First-principles data

* Al,V-codoped polar orthorhombic HfO2 (Pca2₁) with 3.12% Al and 3.12% V on the cation sites, stress-free, one quasi-random Hf30AlVO64 cell, uniform polarization reversal with oxygen crossing the cation planes, through Pbcm: r²SCAN+rVV10 volume per cation site (at the transition state) 31.99 Å³, computed band gap (at the transition state) 1.9 eV
* SiH2I2 adsorbed on Ru/Si-terminated CsCl-type RuSi(110) precovered with 14.4 Si per nm², 0.97 nm² cell: optB88-vdW//rev-vdW-DF2 (remark: the same calculation in rev-vdW-DF2 missed its lab check on clean surfaces; it may split as it lands; it binds differently on the clean surface) change in adsorption energy from the clean surface (positive if weaker) 1.07 eV
* Al(acac)(CH3) adsorbed on Al/Cu-terminated η2-CuAl(001) (axes b < c < a), acac: acetylacetonate: rev-vdW-DF2 longest Al-O bond length within the adsorbate 1.88 Å, longest C-O bond length within the adsorbate 1.50 Å
* amorphous Ga-Zn oxide (Ga:Zn = 1:1), O atom (neighbours Ga at 1.82 Å (which has 4 O), Ga at 1.86 Å (4 O), Zn at 1.93 Å (3 O); 2.8 Å from the defect) at an O vacancy holding one H (charge +1; as H on metal; the missing O was bonded to 2 Ga and 1 Zn; nearest metals Ga at 1.8 Å, Zn at 2.0 Å, Ga at 3.1 Å, Ga at 3.5 Å and Zn at 3.6 Å): LAK on r²SCAN geometries (remark: such values missed their lab check; a learned potential made the glass) quadrupole coupling C_Q of ¹⁷O 4.98 MHz, field-gradient asymmetry η 0.26